Calculated properties

MgAg2AsS4 (I-4, #82) by WC => density of electronic states g(E) within roughly 0.4 eV on either side of the Fermi level 0.307 states/eV per atom
Pd3In7 (Im-3m, #229), Pt_{Pd} defect, 1 in 12 by r²SCAN => unit cell dimension a 9.500 Å, avg. dopant–NN distance (9 neighbors) 2.806 Å, atomic volume change ΔΩ/Ω0 0.020 %
Ta2PdS6 (C2/m), Cl substituting for S (site 2 of 3), 1 in 18 by rVV10 => energy of substitution -0.08 eV
(001)-oriented marcasite-type ruthenium dinitride surface, 5.3 Å film by HSE06 (remark: doubtful) => calculated direct band gap 0.377 eV
RhTeBr (P3m1), sheet, 2 layers by r²SCAN (remark: doubtful) => EA 3.96 eV
Na4FeO3 (Cc, #9) by DD-RSH-CAM => calculated maximum gap around the Fermi energy 2.052 eV, calculated HOMO-LUMO energy gap ΔEHL 2.052 eV, highest spin moment of any atom 3.712 μ_B
MgCdZnTe3 (Imm2, #44) by PBEsol => mh* (harmonic average over directions) 0.256 m_e, shear modulus (VRH average) 15.27 GPa, Hill-averaged Young's modulus 40.85 GPa, ν_VRH 0.338, longitudinal sound velocity vl (polycrystalline) 3.496 km s⁻¹
(11-20)-oriented Li2NbVSe4 surface (P-6m2, #187), 6.8 Å film by r²SCAN (remark: doubtful: it includes the strain energy of another functional's geometry) => E_surf 1.04 J m-2
(11-20)-oriented Ba2AuN surface (R3m, #160), 7.9 Å film by PBEsol+D3(BJ) => EA 1.29 eV
KAuBr3 (C2/m, #12) by PET-OMat-S+D3(BJ) (machine-learned potential) => B0 16 GPa
(010)-oriented Sc3Co2Si4 surface (C2/m, #12), 5.8 Å film by PBEsol => density of electronic states g(E) within roughly 0.2 eV on either side of the Fermi level 0.856 states/eV per atom
SrNbO3 (R-3m, #166) by r²SCAN => density of electronic states g(E) within roughly 0.4 eV on either side of the Fermi level 0.241 states/eV per atom
Ru3IrCo3 (P3m1, #156) by r²SCAN => density of electronic states g(E) within roughly 0.4 eV on either side of the Fermi level 0.923 states/eV per atom, spin polarization near the Fermi level -16.17 %, highest spin moment of any atom 2.032 μ_B
SnGe5 (Pmm2, #25), P_{Ge} defect (site 4 of 7), 1 in 20 by LDA => density of electronic states g(E) within roughly 0.4 eV on either side of the Fermi level 0.171 states/eV per atom
(100)-oriented BaPt2As2 surface (I4/mmm, #139), 6.7 Å film by HSEsol => work function φ 3.94 eV
CdSn3Te4 (P4/mmm, #123), Cu_{Sn} defect (site 1 of 2), 1 in 12 by HSE06 => density of electronic states g(E) within roughly 0.4 eV on either side of the Fermi level 0.225 states/eV per atom
(11-20)-oriented ordered Ba0.5Ca0.5AuAs surface (P-3m1, #164), 6.7 Å film by PBEsol => work function φ 3.76 eV
(100)-oriented Y2Cu2Ga surface (Immm, #71), 6.2 Å film by HSE06 (remark: doubtful: it includes the strain energy of another functional's geometry) => E_surf 1.30 J m-2
Hf3TiIr12 (P4/mmm), neutral Ir vacancy (site 1 of 5), 32-atom cell, from the pure elements by TM (remark: doubtful: it includes the strain energy of another functional's geometry) => defect formation enthalpy ΔHf 3.50 eV
(010)-oriented lithium monophosphide surface (P2_1/c, #14), 4.9 Å film by HSE06 => valence band maximum below the vacuum level 4.41 eV
(10-11)-oriented AlB2-type titanium diboride surface, 10.1 Å film by PBEsol => E_surf 3.51 J m-2
CaMgMo2O8 (P2, #3) by r²SCAN (remark: doubtful) => CBM effective mass 4.02 m_e
Y2ScGa2 (P4/mbm, #127), Hg_{Ga} defect, 1 in 12 by HSE06 => density of electronic states g(E) within roughly 0.4 eV on either side of the Fermi level 0.659 states/eV per atom
Ca2PtAl3 (P63/mmc), neutral Al-on-Pt antisite, 36-atom cell, from the pure elements by PBEsol => defect formation enthalpy ΔHf 2.16 eV